Simulation summary

Calculations on Cs2BaTa2O7 (I4/mmm) with r²SCAN yield an electron effective mass in the ab plane of 0.32 mₑ.

With r2SCAN+rVV10, we obtain for At2Cl (C2) an effective electron mass at 5° to the c direction of 0.71 mₑ, an effective mass of electrons along the crystallographic b axis of 0.74 mₑ and an effective mass of conduction electrons along a direction inclined 5° to the reciprocal lattice vector a* of 6.3 mₑ.

Calculations on RbKTiO3 (P2_1/m) with r²SCAN yield an effective mass of electrons along the crystallographic b axis of 1.2 mₑ, an electron effective mass at 7° from the a axis of 3.6 mₑ and a conduction-band effective mass at 7° from the normal to the (001) plane of 14 mₑ.

Calculations on Ba3CaU2O9 (P-3m1) with r2SCAN+U yield an electron effective mass in the ab plane of 2.8 mₑ and an electron effective mass along the c axis of 32 mₑ.

Calculations on BaDy2CuO5 (Pnma) with r²SCAN yield an effective mass of electrons along the crystallographic b axis of 7.5 mₑ and an electron effective mass along [100] of 14 mₑ.

With r²SCAN, we obtain for y-Y2Si2O7 a conduction-band effective mass at 18° from the normal to the (001) plane of 0.57 mₑ, an effective mass of electrons along the crystallographic b axis of 0.66 mₑ and an electron effective mass at 18° from the a axis of 0.90 mₑ.

With r2SCAN+rVV10, we obtain for SrUP2S8 (P4_2/mbc) an electron effective mass along the c axis of 12 mₑ.

Calculations on Ba2YInSe5 (Cmc21) with r2SCAN+rVV10 yield an electron effective mass along [100] of 0.18 mₑ, an electron effective mass along the c axis of 0.28 mₑ and an effective mass of electrons along the crystallographic b axis of 0.51 mₑ.

Calculations on olivine-type Mn2GeSe4 with r²SCAN yield an effective mass of electrons along the crystallographic b axis of 0.60 mₑ, an electron effective mass along the c axis of 0.81 mₑ and an electron effective mass along [100] of 1.1 mₑ.

With r2SCAN+U+rVV10, we obtain for FeSi2O6 (C2/c) an electron effective mass along [100] of 25 mₑ and an effective mass of electrons along the crystallographic b axis of 26 mₑ.

Calculations on BaLaInSe4 (P2_1/m) with r2SCAN+rVV10 yield an electron effective mass at 11° from the a axis of 0.47 mₑ, an effective mass of electrons along the crystallographic b axis of 0.54 mₑ and a conduction-band effective mass at 11° from the normal to the (001) plane of 0.61 mₑ.

With r²SCAN, we obtain for EuZnB5O10 (P2_1/c) an effective mass of electrons along the crystallographic b axis of 13 mₑ and an electron effective mass along the c axis of 36 mₑ.